Formula & Space group & Method & Remark & Heat of formation [eV/atom] & experiment \\
\hline
CsLaBi$_2$O$_7$ & P4/mmm, No. 123 & r2SCAN+rVV10 & doubtful: it includes the strain energy of another functional's geometry & -1.78 & - \\
Ho$_3$Co$_4$P$_4$ & Immm, No. 71 & PBE & - & -1.01 & - \\
GeScSbS$_4$ & I$\bar{4}$m2, No. 119 & PBE & - & -0.72 & - \\
TlAlPAs & R3m, No. 160 & r2SCAN & - & -0.23 & - \\
Ni3Ga & Pm-3m & PBEsol & - & -0.32 & - \\
Fe$_2$OSe & R$\bar{3}$m, No. 166 & vdW-DF & not the ground state & -0.48 & - \\
NbWCrN3 & P3m1 & MACE-MPA-0 (machine-learned potential) & not the ground state & -0.56 & - \\
ordered In$_{1.5}$Al$_{0.5}$O$_3$ & R32, No. 155 & SCAN & doubtful: it includes the strain energy of another functional's geometry & -2.19 & - \\
D022 tantalum trialuminide & - & PET-OMat-S (machine-learned potential) & - & -0.32 & formation enthalpy -95.3 kJ/mol, or -0.247 eV/atom (298 K, Knudsen effusion mass spectrometry) \\
MnPtAgPb & P$\bar{4}$3m, No. 215 & SevenNet-0 (machine-learned potential) & - & 0.07 & - \\
Sc$_2$AlGa$_2$N$_5$ & R3m, No. 160 & LDA & - & -1.58 & - \\
KBiTe$_2$ & R$\bar{3}$m, No. 166 & MACE-MPA-0 (machine-learned potential) & - & -0.65 & - \\
ordered SnS$_{1.75}$Se$_{0.25}$ & P3m1, No. 156 & PBE+D3(BJ) & - & -0.50 & - \\
SiTeBr2 & C2/m & rVV10 & - & -0.22 & - \\
FeMn$_2$SnO$_6$ & R3, No. 146 & r2SCAN+rVV10 & not the ground state; doubtful: it includes the strain energy of another functional's geometry & -1.86 & - \\
TmCo2In7 & I4/mmm & PBE & - & -0.11 & - \\